reaction Hf(CpH)(NH2)Cl2* → Hf(CpH)(NH2)Cl* + Cl* on Hf/N-terminated HfN(100) by r2SCAN+rVV10//rev-vdW-DF2 (remark: the same calculation in rev-vdW-DF2 missed its lab check) => activation barrier from the adsorbed reactant 0.30 eV
reaction H2* → 2 H* on Al/Rh-terminated RhAl(110) precovered with 3.0 N(CH3)2 per nm², 1.01 nm² cell by rev-vdW-DF2 (remark: this method missed its lab check on clean surfaces' barriers; it may split as it lands) => activation barrier from the adsorbed reactant 0.01 eV
reaction Cu(dmap)2* → Cu(dmap)* + dmap* on Al-terminated θ-CuAl2(001) precovered with 2.7 C2H5 per nm², 1.83 nm² cell, dmap: 1-dimethylamino-2-propoxide by optB88-vdW//rev-vdW-DF2 (remark: the same calculation in rev-vdW-DF2 missed its lab check on clean surfaces' barriers; the surface itself rearranges; an adsorbed state may be short-lived; the saddle has no imaginary mode on a rigid slab) => activation barrier from the adsorbed reactant 0.03 eV
the reaction SiH3CH3* → CH3* + SiH3* on Si-terminated hexagonal MoSi2(10-11) by r2SCAN+rVV10//rev-vdW-DF2 (remark: the same calculation in rev-vdW-DF2 missed its lab check) => activation barrier from the adsorbed reactant 1.64 eV, energy of the transition state relative to the gas-phase reactant 1.32 eV